Within transition-state theory on optB88-vdW//r²SCAN+rVV10 (no better than guessing on published processes), the initial uptake of bis(cyclopentadienyl)dihydridomolybdenum with no inhibitor on clean Pt(111) vs. amorphous SiO<sub>2</sub> with 4.1 OH/nm² (partial pressure of the precursor: 10 Pa) (remark: r2SCAN+rVV10 missed its lab check on sticking probabilities; first steps on ideal surfaces, not a film's selectivity; one patch of a glass that a learned potential made; the limits are for a further step that takes 1 s or no time; the slab has a lower form; this approach missed its lab check on selectivity; uptake on Pt(111) may be too high; uptake on SiO2 may be too high) is found to have a lower limit of log10 of the uptake rate on Pt(111) over that on SiO2 (150 °C) of 0.0, a lower limit of log10 of the uptake rate on Pt(111) over that on SiO2 (250 °C) of 1.1, a upper limit of log10 of the uptake rate on Pt(111) over that on SiO2 (150 °C) of 2.9 and a upper limit of log10 of the uptake rate on Pt(111) over that on SiO2 (250 °C) of 3.2.